DFT results

formula; space group; case; method; remark; result
tetragonal Sr4CaCdN2Bi2; P4/mmm; -; r2SCAN; -; formation energy per atom -1.0 eV per atom
monoclinic RuRh2Pt6; C2/m; -; r2SCAN+SOC; -; formation energy per atom 0.0 eV per atom
monoclinic FrRbK2Br3Cl; Pm; -; r2SCAN; -; volume 40 Å³/atom
Zn3Hg3Se4Te2; Cm; -; r2SCAN; -; "D_calc 6.796 g cm⁻³; mean distance to the closest neighbouring atom 2.544 Å; unit cell dimension a 7.374 Å; lattice parameter b 12.86 Å; c lattice constant 7.054 Å; lattice angle β of the conventional cell 90.31 deg"
(110) tetragonal Ti3Ni2 surface; P4/mmm; 6.3 Å thick; PBEsol; -; work function 4.0 eV
Pd2SnSe3; P-3m1; (0001) surface, 10.0 Å film; HSE06; -; calculated band gap 0.0 eV
tetragonal La2AgCu; P4/mmm; -; r2SCAN; -; "unit cell dimension a 3.734 Å; c lattice constant 7.428 Å; D_calc 7.202 g cm⁻³; mean distance to the closest neighbouring atom 3.191 Å; shortest nearest-neighbor distance 3.153 Å"
HfNb3CN2; C2; Mo substituting for Nb (site 3 of 3), 1 in 15; HSE06; -; DOS near EF (about ±0.4 eV) 0.317 states/eV per atom
LaPtPdAl2; P4/nmm; (100) surface, 8.7 Å film; HSE12s; -; DOS near EF (about ±0.2 eV) 0.585 states/eV per atom
tetragonal Ru4Rh5; I4/mmm; Pd_Rh defect (next to 8 Rh and 4 Ru), sublattice concentration 1/15; rVV10; doubtful: it includes the strain energy of another functional's geometry; ΔE_sub 0.2 eV
orthorhombic MgCd2S3; Immm; P_S defect (site 2 of 2), sublattice concentration 1/15; r2SCAN+D3(BJ); -; ΔE_sub 3.0 eV
monoclinic BiSb3S6; P2_1/m; Zn_Sb defect (site 1 of 3), sublattice concentration 1/12; HSE06; doubtful: it includes the strain energy of another functional's geometry; ΔE_sub 0.0 eV